DFT results

[r2SCAN shifted to the HSE06 gap] Na1 Pu1 S2 (space group #166): zero-frequency electronic refractive index = 2.31, ε_∞ = 5.34, n at 589 nm = 2.55, double refraction at long wavelengths = 0.324, birefringence at a wavelength of 589 nm = 0.557, direct absorption onset at α = 1 μm⁻¹ = 2.34 eV
[r2SCAN+U] Sr2CoTeO6 (space group P-1): calculated band gap = 2.44 eV
[DFT-r2SCAN] Ga6 Sc1 Ti1 (space group #123): color coordinate L* = 83, CIELAB a* = -3, yellowness (b*) = 2, metric chroma C*_ab = 4
[DFT-r2SCAN] Fe3 Ga1 (space group #139): wavelength of the reflectance dip = 460 nm, minimum reflectance of the dip = 50 %